monoclinic TiBr4: calculated and measured properties

### Formation energy
| source | value | notes |
|---|---|---|
| r2SCAN+rVV10 | -1.333 eV/atom | calculated |
| measured | -618 kJ/mol, or -1.28 eV/atom | formation enthalpy, SnBr4 type |

### Density
| source | value | notes |
|---|---|---|
| r2SCAN+rVV10 | 3.59 g/cm³ | calculated |
| measured | 3.33 g/cm³ | monoclinic |